Computed values

formula  space group  system  theory  remark  result
Sc2MnMoO6  #146  -  PBEsol+DMFT  -  largest paramagnetic-state d-shell local moment at long times 4.770 μ_B; largest instantaneous d-shell magnetic moment 4.795 μ_B
TaCo  Pm-3m  -3% biaxial strain in the (001) plane, other dimensions held  PBEsol+DMFT  not the ground state  largest paramagnetic-state d-shell local moment at long times 0.535 μ_B; largest instantaneous d-shell magnetic moment 1.502 μ_B; quasiparticle mass renormalisation 1.643
Co6PtPd  #225  -  PBEsol+DMFT  -  largest paramagnetic-state d-shell local moment at long times 1.020 μ_B; largest instantaneous d-shell magnetic moment 1.699 μ_B; quasiparticle mass renormalisation 2.678
Mn2FeAs  #216  under biaxial strain of +3% in the (110) plane  PBEsol+DMFT  -  largest paramagnetic-state d-shell local moment at long times 2.851 μ_B; largest instantaneous d-shell magnetic moment 3.141 μ_B
Co4Fe  #166  -  PBEsol+DMFT  -  largest paramagnetic-state d-shell local moment at long times 1.298 μ_B; largest instantaneous d-shell magnetic moment 2.184 μ_B; quasiparticle mass renormalisation 2.154
Ca2RuBiO6  C2/m  -  PBEsol+DMFT  -  largest paramagnetic-state d-shell local moment at long times 2.439 μ_B; largest instantaneous d-shell magnetic moment 2.738 μ_B
TaRhCoZn  F-43m  -  PBEsol+DMFT  -  largest paramagnetic-state d-shell local moment at long times 0.447 μ_B; largest instantaneous d-shell magnetic moment 1.458 μ_B; quasiparticle mass renormalisation 1.509
BeMnO2  #122  at the lattice parameters of BeCdO2  PBEsol+DMFT  -  largest paramagnetic-state d-shell local moment at long times 4.845 μ_B; largest instantaneous d-shell magnetic moment 4.861 μ_B
Nb3MnO6  #182  -  PBEsol+DMFT  -  largest paramagnetic-state d-shell local moment at long times 4.786 μ_B; largest instantaneous d-shell magnetic moment 4.809 μ_B
TaVPt4Ni2  #21  -  PBEsol+DMFT  -  largest paramagnetic-state d-shell local moment at long times 0.548 μ_B; largest instantaneous d-shell magnetic moment 1.968 μ_B; quasiparticle mass renormalisation 1.419
NiCu4Al2  #166  -  PBEsol+DMFT  -  largest paramagnetic-state d-shell local moment at long times 0.039 μ_B; largest instantaneous d-shell magnetic moment 0.943 μ_B; quasiparticle mass renormalisation 1.067
Mn8Ga  #139  -  PBEsol+DMFT  -  largest paramagnetic-state d-shell local moment at long times 0.583 μ_B; largest instantaneous d-shell magnetic moment 2.123 μ_B; quasiparticle mass renormalisation 1.734
D022 VAl3  I4/mmm  +3.6% shear strain between [100] and [001]  PBEsol+DMFT  -  largest paramagnetic-state d-shell local moment at long times 0.150 μ_B; largest instantaneous d-shell magnetic moment 1.845 μ_B; quasiparticle mass renormalisation 1.255
Co2Cu3Au3  #10  -  PBEsol+DMFT  -  largest paramagnetic-state d-shell local moment at long times 1.511 μ_B; largest instantaneous d-shell magnetic moment 1.823 μ_B; quasiparticle mass renormalisation 5.030
VReFe4  #216  under biaxial strain of +2% in the (001) plane  PBEsol+DMFT  -  largest paramagnetic-state d-shell local moment at long times 0.693 μ_B; largest instantaneous d-shell magnetic moment 1.911 μ_B; quasiparticle mass renormalisation 1.801
BaCrS2  #129  +3% equibiaxial strain in (001), other strain components zero  PBEsol+DMFT  -  largest paramagnetic-state d-shell local moment at long times 3.815 μ_B; largest instantaneous d-shell magnetic moment 3.956 μ_B
CoNiAl4O8  #216  -  PBEsol+DMFT  not the ground state  largest paramagnetic-state d-shell local moment at long times 2.859 μ_B; largest instantaneous d-shell magnetic moment 2.882 μ_B
Fe2Co5  #166  at the lattice parameters of Ru2Co5  PBEsol+DMFT  -  largest paramagnetic-state d-shell local moment at long times 1.957 μ_B; largest instantaneous d-shell magnetic moment 2.492 μ_B; quasiparticle mass renormalisation 3.286
SrNi2P2  #139  under biaxial strain of -1.2% in the (110) plane  PBEsol+DMFT  -  largest paramagnetic-state d-shell local moment at long times 0.057 μ_B; largest instantaneous d-shell magnetic moment 0.998 μ_B; quasiparticle mass renormalisation 1.186
Mn4Bi3  #12  -  PBEsol+DMFT  -  largest paramagnetic-state d-shell local moment at long times 3.439 μ_B; largest instantaneous d-shell magnetic moment 3.592 μ_B
Ni3AgSn2Sb  #8  -  PBEsol+DMFT  -  largest paramagnetic-state d-shell local moment at long times 0.057 μ_B; largest instantaneous d-shell magnetic moment 0.955 μ_B; quasiparticle mass renormalisation 1.212
rhombohedral LaCuO3  -  +1% equibiaxial strain in (0001), other strain components zero  PBEsol+DMFT  -  largest paramagnetic-state d-shell local moment at long times 0.111 μ_B; largest instantaneous d-shell magnetic moment 0.939 μ_B; quasiparticle mass renormalisation 1.324
MnAl  #221  under uniaxial strain of +1.5% in the [111] direction, other dimensions fixed  PBEsol+DMFT  -  largest paramagnetic-state d-shell local moment at long times 2.024 μ_B; largest instantaneous d-shell magnetic moment 2.608 μ_B
Ru7Co  R-3m  -  PBEsol+DMFT  -  largest paramagnetic-state d-shell local moment at long times 0.934 μ_B; largest instantaneous d-shell magnetic moment 1.675 μ_B; quasiparticle mass renormalisation 1.633